Calculated properties

LDA on PBEsol geometries gives randomly distributed substitutional Ti on Al sites in Al3Ti in #139 (D022 structure, 12.0 per 100 lattice sites, or 16% of the Al sites, begun with parallel moments) (remark: from only two cells; relaxed without spin) a magnetic moment magnitude averaged over atoms of 0.00 Bohr magnetons and a maximum absolute atomic magnetic moment of 0.00 Bohr magnetons.
LDA on PBEsol geometries gives randomly distributed Al vacancies in RuAl in #221 (11.8 per 100 lattice sites, or 24% of the Al sites, begun with parallel moments) (remark: relaxed without spin) a magnetic moment magnitude averaged over atoms of 0.00 Bohr magnetons and a maximum absolute atomic magnetic moment of 0.00 Bohr magnetons.